Q: What does harmonic transition-state theory on RPBE//rev-vdW-DF2 give for the reaction CN* → C* + N* on Mo(110) precovered with 10.7 O per nm² (1.12 nm² cell) (remark: the layer has a lower arrangement that the search missed; the barrier may be far too high, as the path may not begin at the reactant's lowest pose; the surface itself rearranges; the layer rearranges into a higher form than its reference, and a lower one may exist)?
A: The log10 of the rate constant of the forward reaction in s⁻¹ at 200 °C is -5.2, the log10 of the rate constant of the forward reaction in s⁻¹ at 300 °C is -2.0 and the log10 of the rate constant of the forward reaction in s⁻¹ at 400 °C is 0.2.

Task: estimate the harmonic transition-state theory on optB88-vdW//rev-vdW-DF2 result for the reaction RhCl(CO)2* → RhCl(CO)* + CO* on Rh(111) precovered with 6.0 O per nm² (1.01 nm² cell) (remark: the same calculation in rev-vdW-DF2 missed its lab check on clean surfaces' barriers; the barrier may be too high, as the path starts above the reactants' lowest state; may be too fast, as any rise to the separated fragments isn't counted).
Answer: log10 of the rate constant of the forward reaction in s⁻¹ at 200 °C 8.2, log10 of the rate constant of the forward reaction in s⁻¹ at 300 °C 9.0, log10 of the rate constant of the forward reaction in s⁻¹ at 400 °C 9.5 and base-10 logarithm of the reaction probability per incident gas molecule at 300 °C, if not blocked by the layer 0.0